First-principles data

[r²SCAN on HSE06 geometries] wurtzite aluminum nitride in #186, As_N, charge +1, spin 1/2, about C3v symmetry, nucleus: Al with 4 N at 1.86 to 1.93 Å, 4.77 Å from the atom with the most spin, mean of 3 alike (remark: the sign means little, as η is near 1): ²⁷Al quadrupolar coupling constant = -5.75 MHz
[DFT-HSE06] θ-aluminum oxide, V_Al, charge -2, spin 1/2, on the Al site with 4 O at a mean 1.77 Å, about Cs symmetry, nucleus: Al with 6 O at 1.84 to 1.96 Å, part of the defect, 3.55 Å from the atom with the most spin: ²⁷Al quadrupolar coupling constant = 5.17 MHz, electric field gradient asymmetry parameter = 0.67, spin density integrated over the atom's Voronoi cell = 0.000 electrons